{"formula": "monoclinic Ce5Nb2O12", "sg": "C2/m, No. 12", "xc": "r²SCAN+U", "mean net atomic charge of Ce from Bader analysis [e]": 2.16, "mean net atomic charge of Nb from Bader analysis [e]": 2.60, "mean net atomic charge of O from Bader analysis [e]": -1.33}
{"formula": "tetragonal NiPd9Cu2", "sg": "P4/mmm, No. 123", "xc": "r2SCAN", "net spin moment [μ_B/atom]": 0.00}
{"formula": "Au2SiBi", "sg": "R-3m", "xc": "r2SCAN", "electric field gradient Vzz at Au [×10²¹ V/m²]": 3.24, "EFG asymmetry parameter η at the Au site": 0.00, "size of the Au NMR quadrupolar coupling CQ [MHz]": 42.9, "position of the highest-frequency peak in the gold NQR spectrum [MHz]": 21.5}
{"formula": "K3BP2", "sg": "C2/c", "xc": "r²SCAN + SOC", "undoped electrical conductivity over relaxation time along the best-conducting direction at 900 K [×10¹⁸ per Ω m s]": 6.4e-05, "undoped conductivity-to-relaxation-time ratio in the second most conductive principal direction at 900 K [×10¹⁸ per Ω m s]": 3e-05, "σ3/τ (undoped, 900 K) [×10¹⁸ per Ω m s]": 1.5e-05}